DFT-r2SCAN run on DyB2C2(001) surface in P4/mbm, B2C2 termination above Dy finished: work function = 5.59 eV
DFT-r2SCAN run on LaCoAl4 in Pmma, (100) surface, ending in half a plane of Al over Al and LaCoAl finished: work function = 4.19 eV
DFT-r2SCAN run on niobium sulfide Nb3S5 in P1, (1-13) surface, S (out of 5 S) termination above 5 Nb finished: work function = 4.96 eV
DFT-r2SCAN run on calcium magnesium ruthenium oxide Ca2MgRuO6 in P2_1/c, (001) surface, Ca2O2 termination above 2 O finished: work function = 4.37 eV
DFT-r2SCAN run on TiFeSb in F-43m, (110) surface, ending in TiFeSb over TiFeSb finished: work function = 4.12 eV
DFT-r2SCAN run on intermetallic UIrGa5(100) surface in P4/mmm, UIrGa2 termination above 3 Ga finished: work function = 4.07 eV
DFT-r2SCAN run on TbAl2 in Fd-3m, (100) surface, ending in half a plane of Tb over 2 Al finished: work function = 3.26 eV
DFT-r2SCAN run on intermetallic Sr8Rh5(110) surface in Pm-3m, Sr3Rh2 (out of Sr4Rh2) termination above Sr4Rh3 finished: work function = 2.53 eV